Simulation summary

An In atom (with a share of the trapped electrons; neighbours O at 2.13, 2.21, 2.24, 2.26 and 2.33 Å; nearest metal In at 2.81 Å; 2.71 Å from the defect) at interstitial H (charge -1; as a hydroxyl; nearest metals Ga at 2.3 Å, In at 2.4 Å, Zn at 2.7 Å, In at 2.7 Å and Zn at 2.8 Å) in amorphous oxide with a metal composition of In:Ga:Zn = 2:1:2 was studied in DFT (r2SCAN) (remark: such values missed their lab check, which had only other elements; a learned potential made the glass; it may ionize in a larger cell; metals trap two of the electrons, and in HSE06 such forms are almost never as stable as charge +1), where its nuclear quadrupole interaction constant C_Q(¹¹⁵In) equals -232 MHz and its quadrupolar asymmetry parameter η_Q equals 0.86. Within rev-vdW-DF2, a single Ti_Si defect in the first atomic layer of Co/Si-terminated CoSi(100) (remark: this method missed its lab check on pure metals; the clean slab may be magnetic) is found to have an E_sub (Ti replacing Si, solid Ti and Si as references) of 0.15 eV.